Simulation summary

DFT-PBE predicts that carbon-site boron (site 1 of 6) in C6 Si5 Sn1 (P3m1) (sublattice concentration 1/18) has a substitution energy of 1.62 eV.